DFT results

Formula  Symmetry  Functional  Specific heat at constant volume at 298 K [J g⁻¹ K⁻¹]
La2NI3  C2/m  r2SCAN+rVV10  0.210
In3PS3  Pmn21, orthorhombic  r2SCAN+rVV10  0.336
potassium holmium double tungstate  C2/c, monoclinic  DFT-r2SCAN  0.322
LiMnFeO4  Imma  r2SCAN+U  0.696
Sr2BN2Br  R-3m  DFT-r2SCAN  0.402
NH4Ni(HCO2)Cl2  C2/c, monoclinic  r2SCAN+U+rVV10  0.848
Al4CON2  I-42m, tetragonal  DFT-r2SCAN  0.762
TiPO4F  C2/c, monoclinic  DFT-r2SCAN  0.719
matlockite-type bismuth oxybromide  -  r2SCAN+rVV10  0.222
calcium triflate  R-3, rhombohedral  r2SCAN+rVV10  0.798
ZnMg6CaO8  P4/mmm, tetragonal  DFT-r2SCAN  0.817
α-calcium chromite  -  r2SCAN+U  0.617
K4Be3O5  C2/c  DFT-r2SCAN  0.831
RbSr4B3O9  Ama2, orthorhombic  DFT-r2SCAN  0.491
NaCrF4  P21/c  r2SCAN+U  0.818
potassium dithioferrate  C2/c, monoclinic  DFT-r2SCAN  0.574
rhenium nitride tetrachloride  I4, tetragonal  r2SCAN+rVV10  0.376
ZrCe2Ca3N6  C2/m, monoclinic  DFT-r2SCAN  0.438
FeCu2SiS4  I-42m, tetragonal  DFT-r2SCAN  0.514
Ca(H2PO4)2·H2O  P-1, triclinic  r2SCAN+rVV10  0.920
Al4BaO7  Pmn21, orthorhombic  DFT-r2SCAN  0.562
InPO4  I41/amd  DFT-r2SCAN  0.475
Sr2V3O9  Cc  r2SCAN+U  0.554
V3Zn2O8  P1, triclinic  r2SCAN+U  0.585
BiRhSe  P213  DFT-r2SCAN  0.182
rock salt sodium hydride  -  DFT-r2SCAN  1.40
nadorite (PbSbO2Cl)  -  DFT-r2SCAN  0.277
CoSbS  Pbca  DFT-r2SCAN  0.314
BaAuO2  C2/m  DFT-r2SCAN  0.234
VPb2O2F5  P-1, triclinic  DFT-r2SCAN  0.357
In2Ba3P4  C2/c, monoclinic  r2SCAN+rVV10  0.277
ordered Sr0.75Ca0.25O  Cmmm, orthorhombic  DFT-r2SCAN  0.482